First-principles data

Crystal; Symmetry; Functional; Average electron effective mass [m_e]
Ba4CdO5; I4/m, no. 87; rSCAN; 0.42